crystal; system; method; remark; 298 K enthalpy referenced to the isolated reactants [kJ mol⁻¹]
product complex of the gas-phase protolysis Pt(CH3)3Cp + HBr → Pt(CH3)3Br + CpH; spin singlet; ωB97M-V//ωB97X-D3(BJ); not checked against measurements; -44.6
entrance-channel complex of the gas-phase PtF₆ + PH₃ → Pt(PH₂)F₅ + HF protolysis; triplet multiplicity; ωB97M-V//ωB97X-D3(BJ); "not checked against measurements; strong spin-orbit coupling is left out"; -197.1
precursor complex in the gas-phase ligand metathesis of ScHCl₂ with SiH₄ giving ScH₂Cl and SiH₃Cl; spin singlet; ωB97M-V//ωB97X-D3(BJ); not checked against measurements; -34.2
the reactant complex of the gas-phase ligand exchange Cu(acac)2 + Al(CH3)3 → Cu(acac)(CH3) + Al(acac)(CH3)2; "doublet; acac: acetylacetonate"; ωB97M-V//ωB97X-D3(BJ); not checked against measurements; -94.2